PET-OMat-S (machine-learned potential) run on NiCu5Al6 (Cmmm), neutral vacancy on the Cu sublattice (site 2 of 3), pure-element reservoirs, 36-atom supercell finished: formation energy = 0.17 eV
r2SCAN+rVV10 run on Hf2NiCu3Ga2 (P3m1), neutral vacancy on the Ga sublattice (next to 6 Cu), pure-element reservoirs, 32-atom supercell finished: formation energy = 2.70 eV
PET-OMAD-S+D3(BJ) (machine-learned potential) run on In5GaAs5Sb (Cm), neutral vacancy on the As sublattice (site 5 of 5), pure-element reservoirs, 36-atom supercell finished: formation energy = 2.28 eV
PET-OMat-S (machine-learned potential) run on TiHg2Cd (P4/mmm), neutral Hg vacancy, 32-atom cell, from the pure elements finished: formation energy = 0.92 eV
PBEsol run on Sr3Ta4O12 (Im-3), neutral O vacancy, 38-atom cell, from the pure elements finished: formation energy = 6.65 eV
PBEsol+D3(BJ) run on Ga8Te3Se3S2 (Cm), neutral Ga vacancy (site 8 of 8), 32-atom cell, from the pure elements (remark: doubtful: it includes the strain energy of another functional's geometry) finished: formation energy = 2.39 eV
HSE06 run on CaH12O6Cl2 (P321), neutral Cl vacancy, 42-atom cell, from the pure elements (remark: doubtful: it includes the strain energy of another functional's geometry) finished: formation energy = 4.39 eV
HSE06 run on GeBiSbTe4 (P2), neutral antisite Sb on the Ge sublattice (6-fold site), pure-element reservoirs, 28-atom supercell (remark: doubtful: it includes the strain energy of another functional's geometry) finished: formation energy = 0.19 eV
HSE06 run on Sr2MgGa3Sn4 (P-4m2), neutral vacancy on the Sn sublattice (site 3 of 3), pure-element reservoirs, 30-atom supercell (remark: doubtful: it includes the strain energy of another functional's geometry) finished: formation energy = 0.72 eV
optB88-vdW run on SnSi4C (Cm), neutral Sn vacancy (next to 4 Si), 36-atom cell, from the pure elements (remark: doubtful: it includes the strain energy of another functional's geometry) finished: formation energy = 0.40 eV
MS-PBEl run on Fe2Pt (Fd-3m), neutral Fe-on-Pt antisite, 24-atom cell, Pt-rich (remark: doubtful: it includes the strain energy of another functional's geometry) finished: formation energy = 1.43 eV
HSE06 run on TaNb7N5 (Amm2), neutral H interstitial defect, pure-element reservoirs, 26-atom supercell (remark: doubtful: it includes the strain energy of another functional's geometry) finished: formation energy = -0.23 eV
PET-OMAD-S (machine-learned potential) run on Ca4MgGa3 (P4/mmm), neutral vacancy on the Ga sublattice (site 2 of 3), pure-element reservoirs, 32-atom supercell finished: formation energy = 1.32 eV
optB88-vdW run on TaWMo2S8 (Pm), neutral vacancy on the S sublattice (site 5 of 8), pure-element reservoirs, 24-atom supercell (remark: doubtful: it includes the strain energy of another functional's geometry) finished: formation energy = 3.55 eV
MACE-MPA-0 (machine-learned potential) run on ordered Sn0.5Si0.25Ge0.25O2 (C2), neutral vacancy on the O sublattice (site 3 of 4), pure-element reservoirs, 24-atom supercell finished: formation energy = 3.72 eV
AM05 run on ordered InP0.375As0.25Sb0.375 (Cm), neutral vacancy on the In sublattice (site 3 of 8), pure-element reservoirs, 48-atom supercell (remark: doubtful: it includes the strain energy of another functional's geometry) finished: formation energy = 3.33 eV
PET-MAD-S 1.6 (machine-learned potential) run on HfZr2TaSe8 (P2/m), neutral Zr vacancy (site 1 of 2), 24-atom cell, from the pure elements (remark: doubtful: it includes the strain energy of another functional's geometry) finished: formation energy = 7.63 eV
r2SCAN+SOC run on Cs2HgF5 (P4/mmm), neutral vacancy on the F sublattice (6-fold site), pure-element reservoirs, 32-atom supercell finished: formation energy = 1.43 eV
r2SCAN run on Mo6PtAl (P-4m2), neutral antisite Mo on the Al sublattice, pure-element reservoirs, 32-atom supercell finished: formation energy = 1.37 eV
LDA run on gallium tantalate (I41md), neutral vacancy on the O sublattice (next to 2 Ga and 1 Ta), pure-element reservoirs, 48-atom supercell (remark: doubtful: it includes the strain energy of another functional's geometry) finished: formation energy = 5.65 eV
PBEsol run on LaV2Si2C (P4/mmm), neutral C vacancy, 24-atom cell, from the pure elements finished: formation energy = 1.29 eV
MACE-MPA-0 (machine-learned potential) run on W5MoN6 (P3m1), neutral vacancy on the N sublattice (site 2 of 6), pure-element reservoirs, 48-atom supercell finished: formation energy = 1.97 eV
r2SCAN run on La4Ga3Sn (Pmm2), neutral vacancy on the Sn sublattice, pure-element reservoirs, 32-atom supercell finished: formation energy = 3.08 eV
rVV10 run on ordered TiPtSe2.5Te1.5 (P3m1), neutral Te self-interstitial, pure-element reservoirs, 36-atom supercell finished: formation energy = 1.69 eV